Computed values

At the r²SCAN molecular dynamics level, one impact of a neutral 50 eV Ar atom on bare W(110) (incident along the normal, on a line that passes 0.87 Å from W at the top and 0.84 Å from W 2.1 Å below the top, slab at 0 K, depths below the host's highest atom, negative above it) (remark: one trajectory, not a mean) shows a distance of the incident particle from the nearest target atom 0.8 fs into the simulation of 4.26 Å, a distance of the incident particle from the nearest target atom 5 fs into the simulation of 3.63 Å, a distance of the incident particle from the nearest target atom 9.2 fs into the simulation of 3.00 Å, a distance of the incident particle from the nearest target atom 13.4 fs into the simulation of 2.39 Å, a distance of the incident particle from the nearest target atom 17.7 fs into the simulation of 1.80 Å and a distance of the incident particle from the nearest target atom 22.9 fs into the simulation of 1.44 Å.
According to r²SCAN+rVV10, the reaction Si-O + HF → Si-F + H-O of one molecule with one Si-O bond in Si$_{27}$C$_{18}$O$_{45}$H$_{54}$ supercell representing low-k OSG (SiCOH) with 2 terminal methyls per 3 Si (after reaction at a single site chosen for low TS energy (bond length 1.63 Å, attacked Si bound to 3 O and 1 C, leaving O bound to 2 Si at 134° to the reacting bond)) (remark: the glass is a bond-switching model) has a q$_{Bader}$(attacked Si) of 3.15 e, a leaving O Bader charge of -1.46 e, an atoms-in-molecules (AIM) net charge of the molecule's fluorine of -0.86 e and a net Bader charge on the transferring H of 0.65 e.
At the CCSD(T)//PBE0-D3(BJ) level, the gas-phase reaction TiCp(OMe)3 → Ti(OMe)3 + Cp (remark: not checked against measurements) shows a BDE at 298 K of 309.9 kJ mol⁻¹.
According to HSE06 ΔSCF on r²SCAN geometries, the O atom (of those within 4 Å) whose 1s level changes most at an O vacancy holding two H (charge 0) in amorphous mixed oxide of indium, gallium and zinc in the atomic proportions 3:1:1 (remark: not checked against measurements; a learned potential made the glass) has a mean shift in O 1s core-electron binding energy (ΔCEBE) across 4 sites, measured from the oxygen average in the defect-free film of 0.11 eV, an O 1s core-level binding energy shift relative to the O average in the defect-free film (minimum over 4 sites) of -0.52 eV, an O 1s chemical shift with respect to the average O 1s binding energy in the defect-free film, highest of 4 sites of 0.85 eV and a 1-standard-deviation spread of the O 1s XPS chemical shift over 4 sites of 0.57 eV.
According to rev-vdW-DF2, CH3C(CH)OH adsorbed on Ru/Si-terminated CsCl-type RuSi(110) has an adsorbate net charge from Bader charge analysis of -0.77 e, an adsorbate-induced work function change, one adsorbate per 0.97 nm² of -0.51 eV and a highest adsorbate normal-mode frequency (harmonic approximation) of 3338 cm^-1.
According to r²SCAN-D4//ωB97X-D3(BJ), the gas-phase dissociation PH(iPr) → P(iPr) + H (remark: not checked against measurements) has a D_0 of 3.18 eV.
At the r²SCAN with semicore states level, an O atom (bonded to 1 Ga and 3 Zn at 1.84 to 2.03 Å) in InGaZnO$_{4}$ (amorphous, low density, 5.24 g/cm³) (undefected host, quenched structure no. 5) (remark: such values missed their lab check; a learned potential made the glass) shows a ¹⁷O quadrupole coupling constant (C_Q) of 2.31 MHz.
According to transition-state theory on PBE0-D3(BJ), the gas-phase reaction PH2(iPr) → PH3 + propene (remark: not checked against measurements) has a log10(k∞/s⁻¹) at 200 °C of -16.8, a log10(k∞/s⁻¹) at 300 °C of -11.5 and a log10(k∞/s⁻¹) at 400 °C of -7.7.
According to transition-state theory with Eckart tunneling on r²SCAN-D4//ωB97X-D3(BJ), the protonolysis reaction WCl$_{6}$(g) + N$_{2}$H$_{4}$(g) → W(NH$_{2}$NH)Cl$_{5}$(g) + HCl(g) (remark: the same calculation in ωB97M-V missed its lab check on rates) has a base-10 logarithm of the limiting high-pressure rate constant k$_{∞}$ in cm³ molecule⁻¹ s⁻¹ at 100 °C of -19.1, a base-10 logarithm of the limiting high-pressure rate constant k$_{∞}$ in cm³ molecule⁻¹ s⁻¹ at 200 °C of -18.0, a base-10 logarithm of the limiting high-pressure rate constant k$_{∞}$ in cm³ molecule⁻¹ s⁻¹ at 300 °C of -17.2 and a base-10 logarithm of the limiting high-pressure rate constant k$_{∞}$ in cm³ molecule⁻¹ s⁻¹ at 400 °C of -16.6.
According to r²SCAN ΔSCF on r²SCAN+rVV10 geometries, an N atom (in a molecule with no bond to the surface; bonded to 2 C and Si; accepting an H bond from O) of intact adsorbed SiMe2(NMe2)2 on α-cristobalite SiO$_{2}$(101) surface with 4.9 single silanol groups per nm² (θ = 0.61 nm⁻²) (remark: not checked against measurements) has a N 1s binding energy shift relative to N bonded to 2 C and one Si in gas-phase SiMe2(NMe2)2 of 0.77 eV, a N 1s core-level shift in the initial-state approximation, referenced to N bonded to 2 C and Si in gaseous Me2Si(NMe2)2 of 1.53 eV and a final-state term of the N 1s CLS vs N bonded to 2 C and Si in SiMe2(NMe2)2(g) of -0.76 eV.
At the r²SCAN + Boltzmann transport with a constant relaxation time level, LuB2C (Pbam) (r2SCAN structure, axes c < a < b) (remark: this method missed its lab check on Hall coefficients for a constant mean free path; so anisotropic that a polycrystal's value can lie far from the mean) shows an initial slope dρ_H/dB of the ordinary Hall resistivity for B ∥ a at 295 K (negative if electron-like) of -0.671 ×10⁻¹⁰ m³/C, an ordinary R$_{H}$ (B ∥ b, B → 0, 295 K) of 2.16 ×10⁻¹⁰ m³/C, an initial slope dρ_H/dB of the ordinary Hall resistivity at 295 K for B ∥ c (negative if electron-like) of 3.53 ×10⁻¹⁰ m³/C and a direction-averaged initial slope dρ_H/dB of the ordinary Hall resistivity at 295 K (negative if electron-like) of 1.68 ×10⁻¹⁰ m³/C.
At the r²SCAN+rVV10 level, wurtzite AlN with Y on 8.33% of the cation sites, with the dopants filling adjacent basal planes in turn (stress-free, Al44Y4N48 cell) (remark: this method missed its lab check) shows a thickness-mode electromechanical coupling coefficient kt² of 7.7 %.
According to r²SCAN-D4//ωB97X-D3(BJ), the process SiH$_{2}$FCl(g) + e⁻ → SiH$_{2}$F(g) + Cl⁺(g) + 2e⁻ (remark: not checked against measurements) has a thermochemical threshold at 0 K of 17.82 eV.
According to ωB97M(2)//PBE0-D3(BJ), the gas-phase reaction RhCl(cod) → RhCl + cod (cod: 1,5-cyclooctadiene) (remark: not checked against measurements; spin-orbit coupling is treated only roughly) has a BDE at 298 K of 366.5 kJ mol⁻¹.
At the r²SCAN+rVV10 level, the reaction P-O + NH3 → P-NH2 + H-O of one molecule with one P-O bond in borophosphosilicate glass with three B and two P to 14 Si (modelled as Si28B6P4O75) (at one 1.58 Å bond picked for a low transition state and for a low product, with the attacked P bonded to 4 O, and the leaving O to 1 P and 1 Si at an angle of 122° to the bond) (remark: the glass is a bond-switching model) shows a calculated gamma-point energy gap of the simulation cell before exposure to the molecule of 5.61 eV, a calculated band gap E$_{g}$ of the simulation cell (Γ point, pre-reactive complex) of 5.67 eV, a calculated E$_{g}$(Γ) at the transition state of 4.86 eV and a calculated E$_{g}$ (supercell, Γ, product state) of 5.63 eV.
At the r²SCAN-D4//ωB97X-D3(BJ) level, the gas-phase ion-pair formation e⁻ + TiF2(OH)2 → TiF(OH)2⁺ + F⁻ + e⁻ (remark: not checked against measurements) shows a thermochemical threshold at 0 K of 10.44 eV.